{"formula": "Pt(001)/P4mm-PbTiO3(001)/Pt(001) junction in short circuit", "case": "17 cation planes thick, ending in TiO2, fcc Pt strained to fit the film, abrupt single-domain model, with Zr in place of all the outermost cations at its top interface", "xc": "TASK on r2SCAN+rVV10 geometries", "remark": "not checked against measurements; a band edge is near the Fermi level in r2SCAN+rVV10, so carriers may spill into the film", "Φ_Bn(P↑) − Φ_Bn(P↓), averaged over both interfaces [eV]": 1.00}
{"formula": "a shorted capacitor of polar (Pca21) Hf0.5Zr0.5O2 (111) between Ru(0001) electrodes", "case": "6 cation planes thick, ordered alloy, hcp Ru strained to fit the film, abrupt single-domain model, polarization counted from cubic fluorite, with Si in place of all the outermost cations at its top interface", "xc": "RPBE on r2SCAN+rVV10 geometries", "remark": "not checked against measurements", "Φ_Bn(P↑) − Φ_Bn(P↓), averaged over both interfaces [eV]": 0.25, "energy of the up-polarized state relative to the down-polarized state [J/m²]": -0.11}
{"formula": "zero-bias MIM junction of FE Hf0.5Zr0.5O2(001) (Pca2_1) with W(110) on both sides", "case": "8 cation planes thick, ordered alloy, bcc W strained to fit the film, abrupt single-domain model, polarization counted from cubic fluorite, with 1/6 O added for each outermost cation at its top interface", "xc": "LDA on r2SCAN+rVV10 geometries", "remark": "not checked against measurements", "Φ_Bn(P↑) − Φ_Bn(P↓), averaged over both interfaces [eV]": 0.00, "energy of the up-polarized state relative to the down-polarized state [J/m²]": -0.08}
{"formula": "zero-bias MIM junction of FE Hf0.5Zr0.5O2(001) (Pca2_1) with Mo(110) on both sides", "case": "8 cation planes thick, ordered alloy, bcc Mo strained to fit the film, single domain, polarization counted from cubic fluorite, with Si in place of all the outermost cations at its top interface", "xc": "r2SCAN+rVV10", "remark": "not checked against measurements; an interface reacted", "Φ_Bn(P↑) − Φ_Bn(P↓), averaged over both interfaces [eV]": -0.30, "energy of the up-polarized state relative to the down-polarized state [J/m²]": 0.26, "bias V_TE on the top electrode for degenerate ±P states (linear approximation) [V]": -0.26}
{"formula": "a shorted capacitor of polar (Pca21) Hf0.5Zr0.5O2 (001) between Ti-ended TiN(111) electrodes", "case": "8 cation planes thick, ordered alloy, rock-salt TiN strained to fit the film, abrupt single-domain model, polarization counted from cubic fluorite, with 1/6 O added for each outermost cation at its top interface", "xc": "PBEsol on r2SCAN+rVV10 geometries", "remark": "not checked against measurements; sensitive to spin", "Φ_Bn(P↑) − Φ_Bn(P↓), averaged over both interfaces [eV]": 0.18}